Calculated properties

We ran r²SCAN-D4/SMD//B3LYP-D4 on the aqueous cleavage of the Si-Sb bond of SiF3-SbH2 (a cluster model of antimony-doped silicon) by water (3 further explicit waters, in pure water, associative path) (remark: this method missed its lab check) and found that its ΔG(separated reactants → product complex) at 25 °C is -65.8 kJ mol⁻¹.

When Ge on Y's site next to a vacancy of Y in cubic Y2O3 in Ia-3 (charge -1, spin 1/2, on the Y site with 6 O at a mean 2.28 Å and the Y site with 6 O at a mean 2.28 Å, about C1 symmetry, nucleus: Y with 6 O at 2.20 to 2.49 Å, 2.21 Å from the atom with the most spin) is calculated with HSE06 (remark: this charge is never the stable one; the isotropic part lacks core polarization), the ⁸⁹Y principal hyperfine coupling constant (smallest in magnitude) is 8.44 MHz, the ⁸⁹Y principal hyperfine coupling constant (intermediate in magnitude) is 8.70 MHz and the ⁸⁹Y hyperfine A-tensor eigenvalue of largest magnitude is 8.81 MHz.

When the first saddle point on the aqueous pathway for Si-Si bond cleavage in SiH2(SiH3)-SiH3 (Si cluster model) by HF2⁻ (1 further explicit water, etchant at 1 mol/L, associative path; at this point: Si-F forms) is calculated with ωB97M-V/SMD//B3LYP-D4, the Si-Si WBO (bond to leaving group) is 1, the IAO charge on the central Si atom is 0.32 e, the intrinsic atomic orbital (IAO) charge of the departing silicon is 0.39 e and the Si-F WBO (bond being formed) is 0.15.

We ran rev-vdW-DF2 on the reaction SiF4* → SiF3* + F* on Co/Si-terminated CoSi2(110) (remark: not checked against measurements) and found that its ΔrE for separately adsorbed species is -0.43 eV.

When thermal ALD of RhAl on Al/Rh-terminated RhAl(110) from Rh(CH2CHCH2)(CO)2, then Al(CH3)2Cl, then H2 (doses: 10 Pa for 2 s then 100 Pa for 10 s then 100 Pa for 10 s, with 5 s purges) is calculated with a mean-field microkinetic model on rev-vdW-DF2 (worse than guessing on published processes) (remark: this model missed its lab check; the model has no sink for the precursor's carbon, so any that stays limits growth; self-limited growth, with solid Al2O3 favoured), the net Al growth per cycle at 100 °C is 1.1 atoms/nm² and the net Rh growth per cycle at 100 °C is 1.1 atoms/nm².

When a Zn atom (bonded to 4 O; 3.40 Å from the defect) at interstitial H (charge +1; as a hydroxyl; nearest metals Ga at 2.6 Å, In at 2.7 Å, In at 2.7 Å, Ga at 3.0 Å and Zn at 3.4 Å) in non-crystalline InGaZnO4 is calculated with r2SCAN (remark: not checked against measurements; a learned potential made the glass; includes a lasting rearrangement of the glass; without the cell's charged background, about 0.2 eV higher per unit of positive charge; with the core hole its sign may differ), the ΔEB(Zn 1s, initial state) with respect to the pristine-film Zn average is -0.09 eV and the initial-state Zn 1s core-level binding energy shift relative to the same atom in the defect-free structure is -0.12 eV.

When the association complex formed by Ti(CH3)Cl3 and AlH(CH3)2 in the gas phase before they exchange ligands to yield TiHCl3 and Al(CH3)3 (singlet) is calculated with PBE0-D3(BJ)//ωB97X-D3(BJ) (remark: not checked against measurements), the enthalpy relative to the separated reactants at 298 K is -94.6 kJ mol⁻¹.

We ran HSE06 on r²SCAN geometries on an O atom (bonded to 1 In, 2 Ga and 1 Zn; 2.51 Å from the defect) at an O vacancy holding one H (charge +1; as H on metal; the missing O was bonded to 2 In, 1 Ga and 1 Zn; nearest metals Ga at 1.8 Å, Zn at 2.1 Å, In at 2.2 Å, In at 2.5 Å and In at 3.4 Å) in amorphous In-Ga-Zn oxide (In:Ga:Zn = 3:2:1) (remark: such values missed their lab check; a learned potential made the glass; the sign means little, as η is near 1) and found that its oxygen-17 quadrupolar coupling C_Q is 1.91 MHz.